Crystal, Space group, Theory, Theoretical Eg [eV]
Sc2H2FBr3, P3m1, HSE06+D3, 4.0